First-principles data

Task: estimate the DFT-PBEsol result for orthorhombic BiEu₂Sb₂ in Immm (+1% uniaxial strain along [010]).
Answer: longest distance from Bi to its first shell of neighbours 3.285 Å and mean transverse strain -0.291 %

Q: What does DFT (r2SCAN) give for rhombohedral Al₃As₆Ga₄P in R3m?
A: The volume is 22 Å³ per atom.

Q: What does PBEsol+DMFT give for Sr2FeNbO6 in C2/m (-1.2% uniaxial strain along [010]) (remark: not the ground state)?
A: The largest lasting moment of a d shell in the paramagnet is 4.670 μB and the largest instantaneous moment of a d shell is 4.702 μB.

Q: What does DFT-PBEsol give for trigonal CoCu₂ in P-3m1?
A: The volume is 11 Å³ per atom.

Q: What does Stillinger-Weber (force field) give for tetragonal ordered CdSe₀.₂Te₀.₈ in I-4m2 (remark: without LO-TO splitting)?
A: The highest zone-center phonon is 237 cm⁻¹.

Task: estimate the PET-OMat-S (machine-learned potential) result for Mn3NbZn8 in P3m1.
Answer: shear modulus (Hill average) 52.80 GPa, Young's modulus (Hill average) 132.3 GPa, elastic constant C11 170.8 GPa, elastic constant C12 51.98 GPa, elastic constant C13 49.09 GPa and elastic constant C33 162.0 GPa

Task: estimate the hybrid DFT (HSE06) result for Hf4MoSe5Te5 in P3m1 (remark: doubtful: it includes the strain energy of another functional's geometry).
Answer: formation energy -1.0 eV per atom

Q: What does DFT-PBEsol give for trigonal HgSeSn in P3m1?
A: The lattice constant c is 5.322 Å, the density is 8.371 g/cm³ and the mean distance to the nearest neighbour is 2.910 Å.

Task: estimate the HSEsol result for TaSe5 in Cmcm (-0.5% biaxial strain in the (100) plane).
Answer: calculated band gap 0.0 eV

Q: What does DFT-PBEsol give for cubic GaHfPdRu in F-43m?
A: The formation energy is -0.6 eV per atom.

Q: What does DFT (r2SCAN) give for SrWF6 in Fm-3m (started as I4/m)?
A: The energy relative to the P312 structure is -14.35 meV/atom.

Q: What does DFT (r2SCAN) give for tetragonal CuHfPd in I4mm (-1.5% biaxial strain in the (110) plane)?
A: The volume is 16 Å³ per atom.

Q: What does HSE06+D3(BJ) give for trigonal NbSe₈Sn₂Ti in P3m1 (-3% biaxial strain in the (0001) plane)?
A: The calculated band gap is 0.0 eV.

Task: estimate the hybrid DFT (HSE06) result for orthorhombic ordered Sr₀.₅Ca₀.₅MgAg₂ in Pmm2 (+2.4% biaxial strain in the (010) plane).
Answer: calculated band gap 0.0 eV

Q: What does PET-OMat-S (machine-learned potential) give for CsCl-type MnRh?
A: The shear modulus (Hill average) is 85.23 GPa, the Young's modulus (Hill average) is 213.8 GPa, the elastic constant C11 is 247.6 GPa, the elastic constant C12 is 93.78 GPa, the elastic constant C44 is 91.26 GPa and the Poisson's ratio (Hill average) is 0.254.

Q: What does GLLB-SC give for monoclinic ordered Ba₀.₅Sr₀.₅GeSe₂ in P2/m (remark: doubtful)?
A: The hole mass (harmonic mean over directions) is 0.605 m_e.